Within rev-vdW-DF2, AlH(CH3)/acac-covered RuAl(100) (Al-terminated, 2.5 acac/nm²) (1.61 nm² cell, acac: acetylacetonate) is found to have a minimum Al-Al bond length between adsorbate and surface of 2.78 Å, a minimum adsorbate–surface Al–Ru distance of 3.04 Å, a minimum adsorbate–surface H–Al distance of 1.69 Å, an intra-adsorbate Al–C bond length of 1.98 Å, an intra-adsorbate C–H bond length of 1.10 Å and an intra-adsorbate Al–H bond length of 2.01 Å.

adsorbed Al(CH3)3 on the Al-terminated (110) surface of Al3Ta at a preadsorbed Al coverage of 17.2 atoms nm⁻² (slab area 1.4 × 10⁻¹⁴ cm² per cell) was studied in rev-vdW-DF2, where its minimum Al-Al bond length between adsorbate and surface equals 2.96 Å and its d_max(Al-C) within the adsorbate equals 2.00 Å.

AlH2Cp adsorbed on Al-terminated NiAl(100) was studied in rev-vdW-DF2 (remark: an adsorbate's ring lies on the surface, and has nearly left its metal), where its minimum Al-Al bond length between adsorbate and surface equals 2.63 Å, its minimum adsorbate–surface Al–Ni distance equals 2.66 Å, its minimum adsorbate–surface C–Al distance equals 2.03 Å, its minimum adsorbate–surface H–Al distance equals 1.76 Å, its longest C-C bond length in the adsorbate equals 1.57 Å and its intra-adsorbate Al–C bond length equals 1.95 Å.

Al(iPr-amd) adsorbed on Al/Cu-terminated η2-CuAl(001) (axes b < c < a) (iPr-amd: N,N'-diisopropylacetamidinate) was studied in rev-vdW-DF2, where its minimum Al-Al bond length between adsorbate and surface equals 2.63 Å, its minimum adsorbate–surface Al–Cu distance equals 2.75 Å, its minimum adsorbate–surface N–Al distance equals 2.06 Å, its intra-adsorbate Al–C bond length equals 2.50 Å, its longest C-C bond length in the adsorbate equals 1.53 Å and its d_max(Al-N) within the adsorbate equals 2.13 Å.

AlH(CH3) on Al/Sc-terminated Al3Sc(111) with preadsorbed acac (2.5 nm⁻²) (2.03 nm² cell, acac: acetylacetonate) was studied in rev-vdW-DF2, where its minimum Al-Al bond length between adsorbate and surface equals 2.76 Å, its minimum adsorbate–surface Al–Sc distance equals 2.94 Å, its minimum adsorbate–surface H–Sc distance equals 2.07 Å, its intra-adsorbate Al–C bond length equals 1.98 Å, its intra-adsorbate C–H bond length equals 1.10 Å and its intra-adsorbate Al–H bond length equals 1.69 Å.

Within rev-vdW-DF2, Al(N(CH3)2)3 adsorbed on Al-terminated θ-CuAl2(001) precovered with 2.2 dmap per nm² (1.83 nm² cell, dmap: 1-dimethylamino-2-propoxide) (remark: the layer rearranges into a higher form than its reference, and a lower one may exist) is found to have a minimum Al-Al bond length between adsorbate and surface of 2.65 Å, a minimum adsorbate–surface N–Al distance of 2.02 Å, a d_max(Al-N) within the adsorbate of 1.96 Å and a d_max(C-N) within the adsorbate of 1.48 Å.

Within rev-vdW-DF2, Al(CH3)2 adsorbed on Al-terminated γ-TiAl(110) precovered with 17.5 Al per nm² (1.37 nm² cell) (remark: an adsorbed state may be short-lived) is found to have a minimum Al-Al bond length between adsorbate and surface of 2.73 Å, an intra-adsorbate Al–C bond length of 1.97 Å and an intra-adsorbate C–H bond length of 1.10 Å.

Within rev-vdW-DF2, Al(CH3CH(CH2)CH3)2F adsorbed on Al-terminated D023-ZrAl3(110) (remark: some starts fell apart, so it may be short-lived) is found to have a minimum Al-Al bond length between adsorbate and surface of 2.68 Å, a minimum adsorbate–surface Al–Zr distance of 2.97 Å, a minimum adsorbate–surface C–Al distance of 2.29 Å, a minimum adsorbate–surface F–Al distance of 1.88 Å, a d_max(Al-C) within the adsorbate of 2.18 Å and a longest C-C bond length in the adsorbate of 1.55 Å.

Al(CH3CH(CH2)CH3)2Cl adsorbed on a (10-11)-oriented, aluminum-terminated Ni2Al3 substrate was studied in rev-vdW-DF2, where its minimum Al-Al bond length between adsorbate and surface equals 2.67 Å, its minimum adsorbate–surface Cl–Al distance equals 2.35 Å, its intra-adsorbate Al–C bond length equals 2.00 Å, its intra-adsorbate C–C bond length equals 1.53 Å and its intra-adsorbate Al–Cl bond length equals 2.41 Å.